Task: estimate the DFT (r2SCAN) result for BeCdGeSO₃ in P1, triclinic (remark: doubtful: the cell and its end members may not have kept one structure).
Answer: energy of mixing ΔE_mix (reference states: BeCdGeO₄ and BeCdGeS₄, both in space group I4̄) 6.886 meV atom⁻¹